Simulation summary

Crystal & Case & Method & Remark & Result \\
\hline
diffusion of the pair of substitutional As and a vacancy on Si sites along the (114)[1-10] symmetric tilt grain boundary in C11b MoSi2 & - & r²SCAN & not checked against measurements & migration barrier (along [1-10]) 2.26 eV; migration barrier (along [22-1]) 3.24 eV; migration barrier in the easiest direction minus the bulk's 1.35 eV; migration barrier in the easiest direction minus the bulk's, plus the segregation energy -1.01 eV \\
interstitial O atom diffusing along the (011) twin boundary of C54-structure TiSi₂ & with a the shortest axis and c the longest & r²SCAN & not checked against measurements & migration barrier (along [100]) 1.11 eV; migration barrier (along [01-1]) 0.78 eV; migration barrier in the easiest direction minus the bulk's 0.32 eV; migration barrier in the easiest direction minus the bulk's, plus the segregation energy -0.47 eV \\